DFT results

1. MoLu2O6 in I-42m: r2SCAN electron mass (in the ab plane) 2.0 m_e